SiClN(CH₃)₂(a) → N(CH₃)₂(a) + SiCl(a), Ti₅Si₃(0001), Si/Ti termination by rev-vdW-DF2 (remark: this method missed its lab check; the program warned about an electronic state) → transition-state energy relative to the adsorbed reactant 1.24 eV
α-cristobalite SiO2(101) with 4.9 single silanols per nm², reaction O-H* + Si(OEt)4 + H2O → O-Si(OEt)3* + EtOH + H2O (first ligand exchange), 1.63 nm² cell by HSE06-D3(BJ)//r2SCAN+rVV10 (remark: r2SCAN+rVV10 missed its lab check on barriers; a higher saddle may lie on the way) → energy barrier relative to the adsorbed reactants 1.40 eV, ΔETS (vs. separated reactants) -0.70 eV, activation barrier for the reverse reaction, starting from the adsorbed products 1.32 eV
Mo(110) with no preadsorbed species, band of the C-H stretch of CH bonded to two C and two Mo (mixed with the antisymmetric C-H stretch of CH3 bonded to C; one mode per cell) at the reacting site after the step Pt(MeCp)Me3 → Pt(MeCp)Me2* + Me*, cell area 1.1 nm² by PBEsol (remark: not checked against measurements; other bonds also changed, which the equation doesn't show; the product may have lower forms) → integrated IR absorption intensity per cell, polarised along the surface normal 0.1 km/mol
amorphous In-Ga oxide (In:Ga = 1:5), O atom (bonded to 3 Ga at 1.84 to 1.89 Å) (the highest in coupling of 3 such), defect-free, quenched sample 6 by HSE06 on r2SCAN geometries (remark: such values missed their lab check; a learned potential made the glass) → nuclear quadrupole coupling constant C_Q of ¹⁷O 6.22 MHz
unpassivated (010) face of β-Ga₂O₃, ordered monolayer of the phosphonic acid C6H7O3P (R-PO(OH)2 → RPO3H* + H*, R = phenyl, H* on a surface anion), Γ = 2.91 molecules nm⁻², 2/cell by optB88-vdW on rev-vdW-DF2 geometries (remark: not checked against measurements; the uncoated surface has a lower, rebuilt form; protons moved, so the layer isn't quite the equation's product; includes a rearrangement of the surface) → reaction energy per molecule relative to the uncoated surface and gas-phase molecules (negative = favorable) -4.30 eV
gaseous La(OEt)3, name: triethoxolanthanum by G0W0@ωB97X-D3(BJ)//ωB97X-D3(BJ) (remark: not checked against measurements) → IE of occupied level 1, numbered from the top with degenerate levels merged 9.3 eV, IE of occupied level 2, numbered from the top with degenerate levels merged 9.6 eV, IE of occupied level 3, numbered from the top with degenerate levels merged 9.7 eV, IE of occupied level 4, numbered from the top with degenerate levels merged 12.7 eV, IE of occupied level 5, numbered from the top with degenerate levels merged 13.0 eV, IE of occupied level 6, numbered from the top with degenerate levels merged 13.4 eV
β-phase Si₃N₄ (0001) surface functionalized with NH₂ at 6.0 groups/nm² and NH at 6.0 groups/nm², etch step (*N)2(*NH)Si(CF3) + HF(g) → (*N)2(*NH)SiF + CHF3(g) (HF replacing CF3), 1.50 nm² surface cell by transition-state theory on RPBE//r2SCAN+rVV10 (remark: r2SCAN+rVV10 missed its lab check on barriers; a higher saddle may lie on the way; a lower path may exist) → decadic logarithm of the barrier-crossing frequency per vacant site in s⁻¹ from the gas at 1 Torr and 25 °C -27.6, decadic logarithm of the barrier-crossing frequency per vacant site in s⁻¹ from the gas at 1 Torr and 250 °C -14.0, decadic logarithm of the barrier-crossing frequency per vacant site in s⁻¹ from the gas at 1 Torr and 600 °C -6.7, decadic logarithm of the barrier-crossing rate constant in s⁻¹ from the adsorbed state at 25 °C -22.7, decadic logarithm of the barrier-crossing rate constant in s⁻¹ from the adsorbed state at 250 °C -6.8, decadic logarithm of the barrier-crossing rate constant in s⁻¹ from the adsorbed state at 600 °C 1.7
gaseous TeMe(NCO), name: (isocyanato)(methyl)tellurium by G0W0@ωB97X-D3(BJ)//ωB97X-D3(BJ) (remark: not checked against measurements) → IE of occupied level 8, numbered from the top with degenerate levels merged 15.7 eV, IE of occupied level 9, numbered from the top with degenerate levels merged 17.2 eV, IE of occupied level 10, numbered from the top with degenerate levels merged 20.4 eV, IE of occupied level 11, numbered from the top with degenerate levels merged 23.6 eV, IE of occupied level 12, numbered from the top with degenerate levels merged 28.7 eV, IE of occupied level 13, numbered from the top with degenerate levels merged 33.6 eV
amorphous In-Ga-Zn-O (In:Ga:Zn = 3:1:1), O atom (bonded to 4 In; 3.25 Å from the defect) at an O vacancy with one H 2.2 Å away (charge -1; as H on metal; the missing O was bonded to 2 In and 1 Zn; the metals nearest to the vacant site are In at 1.6 Å, Zn at 1.7 Å, In at 2.4 Å, Ga at 3.3 Å and In at 3.5 Å) by LAK on r2SCAN geometries (remark: such values missed their lab check; a learned potential made the glass; it may ionize in a larger cell; metals trap two of the electrons, and in HSE06 such forms are almost never as stable as charge +1) → nuclear quadrupole coupling constant C_Q of ¹⁷O 1.99 MHz
cubic yttrium(III) oxide (space group No. 206), Hf substituting for Y paired with Hf substituting for Y, charge -1, spin 1/2, on the Y site with 6 O at a mean 2.28 Å and the Y site with 6 O at a mean 2.28 Å, about C1 symmetry, nucleus: Hf with 5 O at 2.07 to 2.26 Å, part of the defect, 3.88 Å from the atom with the most spin by DD-PBE0 on HSE06 geometries (remark: hardly checked against measurements for such a metal; the isotropic part lacks core polarization) → ¹⁷⁷Hf isotropic hyperfine parameter a_iso -0.87 MHz, dipolar ¹⁷⁷Hf hyperfine coupling constant T (A∥ = a_iso + 2T) 0.32 MHz
MoN (space group Pnma), Hf migration by the vacancy mechanism, on Mo's site, paired with a vacancy of Mo, axes b < c < a, rich limits set by the pure elements or spontaneous vacancies, ignoring other compounds by optB86b-vdW on r2SCAN geometries (remark: the same calculation in r2SCAN missed its lab check; the perfect host can distort, which makes this less sure; a structure wasn't relaxed in its final electronic state; diffusion in real samples may be far faster) → Mo-rich activation energy for diffusion via equilibrium vacancies 3.86 eV, N-rich activation energy for diffusion via equilibrium vacancies 2.78 eV
a-HfO₂/ML-WS₂, Hf atom (bonded to 6 O at 2.05 to 2.23 Å; 2.4 Å from the defect's centre; 5.6 Å into the amorphous HfO2 from the interface) at an O vacancy (charge +2; 6.2 Å into the amorphous HfO2 from the interface) in a stack by HSE06 on HSE06+D3(BJ) geometries (remark: one small model of the interface; includes a wider rearrangement of the stack) → hafnium partial atomic charge (IAO scheme, ground state) 1.60 e
Ti-substituted Ge (Fd-3m, dopant site fraction 3.12%, dopant density 1.4×10²¹ cm⁻³), periodic neutral impurities, r2SCAN lattice of the undoped host, spin-orbit coupling neglected, conduction band minimum taken at the L point by TASK on r2SCAN geometries (remark: not checked against measurements) → energy shift of the top of the valence band on doping, with the cores of the host atoms lined up -0.298 eV, retained spectral weight at the valence band maximum (VBM) 79 %, atom-projected weight of Ti at the valence band edge EV 16 %, change in CBM energy due to doping, with the host atom cores as reference 0.113 eV, spectral weight retained by the conduction band edge 75 %, proportion of the CBM wavefunction residing on Ti 2.5 %
gas-phase protolysis Pt(MeCp)(CH3)3 + PH₃ → Pt(CH₃)₃(PH₂) + MeCpH, MeCpH: 1-methylcyclopentadiene by ωB97X-D3(BJ) (remark: a species has a lower, rearranged form) → r(Pt–P) for the bond formed in the first product 2.21 Å, Mayer bond index for the Pt-P bond formed in the first product 1.19, Hirshfeld partial charge on the Pt atom of the first product 0.47 e
amorphous In-Ga-Zn-O (In:Ga:Zn = 1:1:2), O atom (bonded to 2 In and 2 Zn; 3.96 Å from the defect) at an O vacancy with one H 2.1 Å away (charge -1; as H on metal; the missing O was bonded to 2 Ga and 1 Zn; the metals nearest to the vacant site are Ga at 1.4 Å, Ga at 1.4 Å, Zn at 2.1 Å, In at 3.1 Å and Zn at 3.1 Å) by r2SCAN (remark: not checked against measurements; a learned potential made the glass; metals trap two of the electrons, and in HSE06 such forms are almost never as stable as charge +1; without the cell's charged background, about 0.2 eV higher per unit of positive charge; with the core hole its sign may differ) → initial-state contribution to the O 1s binding energy shift from the average over O atoms in the defect-free film -0.15 eV, O 1s binding energy shift in the initial-state approximation, relative to the same atom without the defect 0.07 eV
Ta diffusion along the (11-21)[1-100] symmetric tilt grain boundary in hcp Ru by r2SCAN (remark: this method missed its lab check) → energy difference between substitutional Ta and the most stable state of Ta there 0.00 eV, ΔE(Ta_Ru–V_Ru) vs. the lowest-energy Ta configuration there 1.66 eV
zinc-blende SiGe, Si vacancy paired with P substituting for Ge, an ordered alloy, charge +1, C3v symmetry, local vibrational mode: the only one, 2-fold degenerate by r2SCAN → mode kinetic energy fraction on the defect P 0.41, fraction of the mode's kinetic energy on a Si atom 2.30 Å from the defect's P atom (largest fraction among 3 such atoms) 0.17, squared amplitude of the normalized mass-weighted eigenvector on a Si atom 2.30 Å from the defect P, 2nd largest of 3 such values 0.17, 3rd highest kinetic energy distribution (KED) fraction among the 3 silicon atoms 2.30 Å from the defect's phosphorus 0.17
aluminum (space group No. 225), vacancy-assisted Ru migration, Al-site substitutional–vacancy pair, vacancy also on the Al site by optB86b-vdW on r2SCAN geometries (remark: not checked against measurements) → migration barrier in all three dimensions 1.84 eV, highest saddle-point energy for solute jumps, relative to the most stable solute–vacancy pair 1.84 eV, vacancy–solute binding energy, positive for attraction -0.06 eV
tantalum mononitride (space group No. 189), Pd impurity, rich limits from the elemental reference phases or the onset of spontaneous vacancy formation, neglecting secondary compound phases by optB86b-vdW on r2SCAN geometries (remark: the same calculation in r2SCAN missed its lab check; may not be converged with the cell's size; this route is in doubt) → equilibrium Ea for Ta-vacancy-assisted diffusion from the ground-state site, Ta-rich 6.51 eV, Q (V_Ta mechanism, equilibrium, N-rich, from the most stable site) 3.83 eV
Zr(CH3O)(MeCp)2(CH2) adsorbed on Si-terminated ZrSi2(021) (axes c < a < b) by r2SCAN+rVV10//rev-vdW-DF2 (remark: the same calculation in rev-vdW-DF2 missed its lab check) → formation energy ΔEf with respect to solid zirconium and gaseous CH₄, H₂O and H₂ 10.86 eV
exchange reaction InF₃(g) + SiCl(CH₃)₃(g) → InClF₂(g) + SiF(CH₃)₃(g) by PBE0-D3(BJ)//ωB97X-D3(BJ) (remark: not checked against measurements) → H(TS) − H(separated reactants) at 298 K on the singlet (S = 0) surface -37.7 kJ mol⁻¹
chlorine adatom on Si-terminated IrSi(011) (lattice axes b < a < c) bearing 7.6 preadsorbed Si atoms per square nanometre, surface cell area 1.57 nm² by rev-vdW-DF2 (remark: the surface itself rearranges) → q_Bader(ads) -0.74 e, change in work function due to adsorption 0.04 eV, harmonic ν_max of the adsorbate 321 cm⁻¹
hydroxylated rutile SnO₂ (110) surface with terminal and bridging OH densities of 4.7 and 4.7 nm⁻² respectively, reaction O-GaEt2* + H2O → O-GaEt(OH)* + C2H6 (co-reactant's ligand exchange; following O-H* + GaEt3 → O-GaEt2* + C2H6; the grafted Ga is bonded to one O and one OH of the surface), 1.29 nm² surface cell by transition-state theory on RPBE//r2SCAN+rVV10 (remark: r2SCAN+rVV10 missed its lab check on barriers; sensitive to the slab's thickness) → log k (base 10, s⁻¹) referenced to the adsorbed state, T = 300 °C 1.3, log k (base 10, s⁻¹) referenced to the adsorbed state, T = 400 °C 2.9
amorphous indium zinc oxide with an atomic In:Zn ratio of 5:1, In atom (bonded to 5 O; 3.72 Å from the defect) at an O vacancy (charge +2; the missing O was bonded to 3 In; nearest metals In at 2.5 Å, In at 2.6 Å, In at 2.6 Å, In at 3.4 Å and In at 3.4 Å) by LAK on r2SCAN geometries (remark: such values missed their lab check, which had only other elements; a learned potential made the glass) → C_Q(¹¹⁵In) -250 MHz
V_O–2H complex near the a-SiO₂/monolayer MoS₂ interface, 1.8 Å from interface 1 on the amorphous SiO₂ side by r2SCAN+rVV10 (remark: one site in one model; not checked against measurements) → energy required to remove 2 H as free atoms, with the charge staying at 0 6.43 eV, binding energy (positive if bound) relative to 2 free H atoms (Fermi level at mid-gap of monolayer MoS2) 6.43 eV, binding energy (positive if bound) relative to 2 free H atoms (Fermi level at the CBM of monolayer MoS2) 6.43 eV
Ti₂AlC (space group No. 194), Li interstitial by r2SCAN (remark: a structure wasn't relaxed in its final electronic state) → Bader charge on Li 0.77 e, magnetic moment on the Li atom 0 μ_B, defect relaxation volume 8.8 Å^3, d_min(Li-Al) 2.22 Å, d_min(Li-Ti) 2.86 Å
gaseous Si(iPr)3, name: triisopropylsilicon by G0W0@ωB97X-D3(BJ)//ωB97X-D3(BJ) (remark: not checked against measurements) → IE of occupied level 1, numbered from the top with degenerate levels merged 7.3 eV, IE of occupied level 2, numbered from the top with degenerate levels merged 9.7 eV, IE of occupied level 3, numbered from the top with degenerate levels merged 12.0 eV, IE of occupied level 4, numbered from the top with degenerate levels merged 12.2 eV, IE of occupied level 5, numbered from the top with degenerate levels merged 12.7 eV, IE of occupied level 6, numbered from the top with degenerate levels merged 13.1 eV
C (space group Fd-3m), vacancy of C next to interstitial H, net spin 0 μB at charge +1 and 1 μB at charge 0 by HISS (remark: may be a broken-symmetry spin state; from an extrapolated curve; such barriers missed their lab check, and real ones can be far lower) → classical hole-capture energy barrier from the crossing of the configuration-coordinate curves, initial charge 0 0.20 eV
amorphous indium gallium oxide with an atomic In:Ga ratio of 2:1, O atom (bonded to 3 In and 1 Ga; 2.74 Å from the defect) at an O vacancy with one H 4.1 Å away (charge -1; as H on metal; the missing O was bonded to 1 In and 2 Ga; the metals nearest to the vacant site are In at 1.6 Å, In at 1.6 Å, In at 2.9 Å, In at 3.2 Å and Ga at 3.5 Å) by r2SCAN (remark: such values missed their lab check; a learned potential made the glass; metals trap two of the electrons, and in HSE06 such forms are almost never as stable as charge +1) → nuclear quadrupole coupling constant C_Q of ¹⁷O 1.69 MHz, quadrupolar asymmetry parameter ηQ 0.29
4H-silicon carbide, Pt substituting for Si, 4H polytype, charge 0, spin 1, on the hexagonal site of Si, about Cs symmetry, nucleus: Pt with 4 C at 2.03 to 2.09 Å, part of the defect and with the most spin by DD-PBE0 on HSE06 geometries (remark: transition-metal guests' couplings missed their lab check; the ground state is unsure; the orbital term is left out, and may be large) → axial component (A∥ − A_iso)/2 of the ¹⁹⁵Pt hyperfine tensor -139 MHz
reaction Pt(CH3)3(Cp)* → Pt(CH2)(CH3)2(Cp)* + H* on Si-terminated PtSi(011) (axes b < a < c) precovered with 17.7 Pt per nm², surface cell area 1.58 nm² by r2SCAN+rVV10//rev-vdW-DF2 (remark: the same calculation in rev-vdW-DF2 missed its lab check on clean surfaces' barriers; the barrier may be far too high, as the path may not begin at the reactant's lowest pose) → ETS relative to the gas-phase reactant -1.53 eV
amorphous gallium zinc oxide with an atomic Ga:Zn ratio of 1:5, O atom (neighbours Ga at 1.84 Å (which has 4 O), Zn at 1.91 Å (3 O), Zn at 1.99 Å (4 O); 3.03 Å from the defect) at an O vacancy (charge +2; the missing O was bonded to 1 Ga and 3 Zn; nearest metals Zn at 2.3 Å, Zn at 2.4 Å, Zn at 2.5 Å, Ga at 3.1 Å and Zn at 3.4 Å) by r2SCAN (remark: not checked against measurements; a learned potential made the glass; includes a lasting rearrangement of the glass; without the cell's charged background, about 0.2 eV higher per unit of positive charge; with the core hole its sign may differ) → initial-state contribution to the O 1s binding energy shift from the average over O atoms in the defect-free film 0.53 eV, O 1s binding energy shift in the initial-state approximation, relative to the same atom without the defect 0.85 eV